r²SCAN molecular dynamics predicts that the recoil ejection of O from the surface of Ru(0001), with a quarter layer of O in hcp hollows (2×2) (single trajectory, topmost O bonded to 3 Ru atoms of the slab and given 6.322 eV of kinetic energy along the outward normal, 1.01 nm² supercell, T = 0 K) has a magnetic moment within the O's atomic spheres (at 6.41 fs) of 0.00 μB, a magnetic moment within the O's atomic spheres (at 14.41 fs) of 0.00 μB, a magnetic moment within the O's atomic spheres (at 26.23 fs) of 1.19 μB, a magnetic moment within the O's atomic spheres (at 39.73 fs) of 1.34 μB and a magnetic moment within the O's atomic spheres (at 60.73 fs) of 1.44 μB.